Simulation summary

[PBEsol] CaIn₂C₂ (calcium indium carbide) in P2/m, at the lattice parameters of CaGa₂C₂: density of states within about 0.2 eV of the Fermi level = 0.310 states/eV per atom
[PBEsol] Cr3MnSe4 in P2/m (remark: not the ground state): density of states within about 0.2 eV of the Fermi level = 0.597 states/eV per atom, spin polarisation near the Fermi level = 19.90 %, largest spin moment on one atom = 3.708 μB